{"compound": "Cs2OsO2F4", "space_group": "C2/m", "system": "+2.4% strain along the [001] axis, no transverse cell relaxation", "method": "TPSS", "calculated direct gap E_g,dir [eV]": 1.434}